Simulation summary

isolated slab with 6 metal-atom layers built from bulk ferroelectric Pca21 HfO2 in the (001) orientation, polar axis c, 1×2 cell, with 2 × (OH⁻ added on the positive face and H⁺ added on the negative face), doped with 1 Al for Hf and 1 interstitial H per 52 Å² cell, dopants in the outermost cation layer at the polarization's negative face by r²SCAN on r²SCAN+rVV10 geometries (remark: not checked against measurements; sensitive to the arrangement of H) => change in vacuum-level discontinuity on dopant incorporation (surface with positive polarization charge minus surface with negative polarization charge) -1.19 eV
OH-terminated amorphous Ta2O5 (4.7 OH nm⁻²), reaction OH* + EtOH → OEt* + H2O (EtOH = ethanol), in-plane cell area 1.27 nm², pressure of the gas 10 Pa by transition-state theory on HSE06-D3(BJ)//r²SCAN+rVV10 (remark: r2SCAN+rVV10 missed its lab check on sticking probabilities; one patch of a glass that a learned potential made; the slab has a lower form) => E_a(from adsorbed state, 250 °C) in the Arrhenius rate law 0.63 eV, log10 of the surface reaction rate constant relative to the adsorbed state, k in s⁻¹, T = 250 °C 6.4, log10 of the backward rate constant (s⁻¹) at 250 °C 8.5, log10 of the reactive sticking coefficient at 250 °C -0.8
gas-phase ion-pair formation e⁻ + ScCp → Sc⁺ + Cp⁻ + e⁻ by ωB97M-V//ωB97X-D3(BJ) (remark: not checked against measurements) => 0 K thermochemical limit for the reaction 8.11 eV
GaN(0001), with OH on three in four of the top Ga atoms and H2O on the rest, band of the Ga-O stretch of OH bonded to Ga (mixed with the torsion of OH bonded to Ga; motion of the slab's own bonds; 10 modes per cell), 1.0 nm² cell by PBEsol (remark: not checked against measurements; the slab has an unscreened polarization field; rough, from few k-points) => total in-plane IR intensity per cell (both components added) 740 km/mol
CHCHCHC(CH)CHC adsorbed on Ru(0001) with an O precoverage of 3.9 nm⁻², in-plane cell area 1.02 nm² by RPBE//rev-vdW-DF2 (remark: the same calculation in rev-vdW-DF2 missed its lab check on clean surfaces; the layer rearranges into a higher form than its reference, and a lower one may exist) => energy of formation from CH4(g) and H2(g) 9.73 eV, ΔΔE_ads vs. clean surface (positive = weaker binding) 1.06 eV
Al(C2H5)2* + NiCl2* → Al(C2H5)2Cl* + NiCl* step on the (110) surface of NiAl with mixed Al/Ni termination by rev-vdW-DF2 (remark: the saddle is only one stage's, and another may be higher; DFT didn't follow the whole path) => stretched Ni-Cl bond length in the TS geometry (bond breaking) 3.89 Å, forming Al-Cl bond distance at the TS 2.35 Å, transition-state imaginary-mode wavenumber with immobile slab atoms, sign dropped 20 cm⁻¹, transition-state net Bader charge of the adsorbate -1.04 e, zero-point energy correction to the forward activation energy -0.01 eV
Si–O bond cleavage in Si(CH3)3-OSi(OH)3 (silylated oxide or low-k film cluster model) by H2F3⁻ in aqueous solution, 3 additional explicit water molecules, 1 M etchant, associative pathway, not the lowest path found by PBE0-D3(BJ)/SMD//B3LYP-D4 (remark: this method missed its lab check) => maximum Gibbs energy rise from the reactants or any minimum to a later transition state at 25 °C 93.8 kJ/mol
monoclinic HfO2 [P21/c], oxygen divacancy, O site (4 × Hf, 2.14–2.25 Å), q = -2 by r2SCAN (remark: the ground state's spin is unsure; the vacancy's electrons may be shared out unevenly) => 2-atom average of the O net atomic charge (Bader) at 3.3 Å from the defect center -1.31 e, 2-atom average QTAIM charge for the lower-valued of 2 kinds of O site 3.9 Å from the defect centre -1.37 e, 2-atom average QTAIM charge for the higher-valued of 2 kinds of O site 3.9 Å from the defect centre -1.29 e